First-principles data

tetragonal As4 Ga1 In5 P2 in P4mm; vdW-DF-cx; electronic DOS in a window of about ±0.4 eV centered on the Fermi energy 0.489 states/eV per atom
cubic ordered V6CrSi0.5Ge0.5 in Fm-3; GGA-PBEsol; electronic DOS in a window of about ±0.4 eV centered on the Fermi energy 0.973 states/eV per atom